Simulation summary

180° wall between polar domains on the (11$\bar{2}$0) plane of wurtzite ZnO, (11-20) armchair IDB, ε$_{xx}$ = ε$_{yy}$ = -2% with z ∥ c
functional: r2SCAN+rVV10
mean bond length of Zn (inside a domain): 1.954 Å
mean bond length of Zn (at the wall): 1.951 Å
mean bond length of Zn (at the moving wall's transition state): 1.945 Å